Computed values

Formula, Symmetry, System, Functional, Remark, Result
monoclinic HfO2, P21/c, "Fe migration by the interstitial mechanism, path: the lowest for long-range travel within one plane, charge 0", DFT (PBEsol), the supercell may bias an open shell's anisotropy; not checked against measurements, "biaxial strain sensitivity of the activation energy for migration, (001) plane, tension positive -147 meV/%; strain derivative of the migration barrier for uniaxial stress along [100] (tensile strain positive) -20 meV/%"
4H-silicon carbide, -, "silicon-vacancy-assisted migration of silicon-site aluminum, path: the lowest for long-range travel within one plane, charge -1", DFT (r2SCAN), a rival form or path lies close; the pair may not be bound; the supercell may bias an open shell's anisotropy; not checked against measurements, "biaxial strain sensitivity of the activation energy for migration, (001) plane, tension positive -314 meV/%; smallest signed change in migration barrier per unit tensile strain over all orientations, uniaxial stress along [100] -186 meV/%; highest change in migration barrier per unit tensile strain over all orientations, uniaxial stress along [100] -26 meV/%"